First-principles data

With r2SCAN, we obtain for a neutral silicon vacancy (V(Si)) in Mg2Al4Si5O18 in Cccm, no. 66 (Wyckoff position 4a at (0, 0, 0.25), Si-rich limit) a formation enthalpy of 14.51 eV.
With r2SCAN, we obtain for a neutral iridium vacancy (V(Ir)) in BaIrO3 (barium iridate) in C2/c, no. 15 (Wyckoff position 8f (0.01, 0.34, 0.15), in the Ir-rich limit) a formation enthalpy of 0.10 eV.
Calculations on a neutral gold vacancy (V(Au)) in Ca6AgAu2 in Immm, no. 71 (under Au-rich conditions, 4j site with fractional coordinates 0.5, 0, 0.13) with r2SCAN yield a formation enthalpy of 2.02 eV.
Calculations on a neutral manganese vacancy (V(Mn)) in MnCoP in Pnma, no. 62 (manganese chemical potential at its upper limit) with r2SCAN yield a formation enthalpy of 1.39 eV.
With r2SCAN+rVV10, we obtain for a neutral tellurium vacancy (V(Te)) in ordered Hg0.5Zn0.5Te in I-42d, no. 122 (tellurium chemical potential at its upper limit) (remark: ends as Hg on Te's site beside a vacancy of Hg) a formation enthalpy of 1.95 eV.
With r2SCAN+rVV10, we obtain for a neutral oxygen vacancy (Vac(O)) in V2O5 (vanadium pentoxide) in Pnma, no. 62 (4c position, (x, y, z) = (0.29, 0.25, 0.88), oxygen-rich environment) a formation enthalpy of 2.08 eV.
Calculations on a neutral oxygen vacancy (V(O)) in CaFe3O(PO4)3 in P21/m, no. 11 (lattice site 2e, (x, y, z) = (0.12, 0.25, 0.09), at the O-rich chemical potential) with r2SCAN+U yield a formation enthalpy of 3.21 eV.
With r2SCAN, we obtain for a neutral carbon vacancy (V(C)) in Nb4AlC3 MAX phase (Wyckoff position 2a at (0, 0, 0), C-rich limit) a formation enthalpy of 0.54 eV.
With r2SCAN, we obtain for a neutral silicon vacancy (V(Si)) in petedunnite (CaZnSi2O6) (silicon chemical potential at its upper limit) a formation enthalpy of 11.38 eV.
Calculations on a neutral Ag vacancy in Ba2CaAg2 in P4/mbm (Ag-rich) with r2SCAN yield a formation enthalpy of 0.72 eV.
With r2SCAN, we obtain for a neutral Y vacancy in Y5Mg24 in I-43m (site 8c at 0.19 0.19 0.19, Y-rich) a formation enthalpy of 1.74 eV.
With r2SCAN, we obtain for a neutral O vacancy in KHo(CO3)2 in C2/c (site 8f at 0.23 0.02 0.62, O-rich) a formation enthalpy of 4.76 eV.